Simulation summary

delta-GaSe (space group P63mc), -1.2% biaxial strain in the (0001) plane / r2SCAN+D3(BJ)-ATM / energy relative to the unstrained cell: 2.843 meV/atom / mean in-plane stress, positive in tension: -1.568 GPa
ordered Zr0.5Ti0.5O2 (space group #119), +2.4% strain along [110], no Poisson relaxation / GGA-PBEsol / energy relative to the unstrained cell: 5.841 meV/atom / uniaxial stress, positive in tension: 6.314 GPa
BaTiTe3 (space group P63/mmc), +2% biaxial strain in the (0001) plane, other dimensions held / PET-MAD-S 1.6 (machine-learned potential) / energy relative to the unstrained cell: 6.348 meV/atom / mean in-plane stress, positive in tension: 1.502 GPa
ordered Sn0.25Ge0.75 (space group #115), biaxially strained by +2% in the (110) plane / GFN1-xTB (tight binding) / energy relative to the unstrained cell: 5.886 meV/atom / mean in-plane stress, positive in tension: 1.752 GPa
ordered In0.75Al0.25N (space group #6), biaxially strained by -1.5% in the (100) plane / PET-OMat-S (machine-learned potential) / energy relative to the unstrained cell: 5.857 meV/atom / mean in-plane stress, positive in tension: -4.345 GPa
TiTaSiGe (space group Pmmn), +2.4% biaxial strain in the (100) plane, other dimensions held / MACE-MPA-0 (machine-learned potential) / energy relative to the unstrained cell: 18.58 meV/atom / mean in-plane stress, positive in tension: 7.381 GPa
defect chalcopyrite zinc indium telluride, biaxially strained by -1.6% in the (001) plane / GGA-PBE / energy relative to the unstrained cell: 2.342 meV/atom / mean in-plane stress, positive in tension: -0.673 GPa
ScInN2 (space group P-6m2), +3.6% uniaxial strain along [0001] / GGA-PBE / energy relative to the unstrained cell: 8.072 meV/atom / uniaxial stress, positive in tension: 4.904 GPa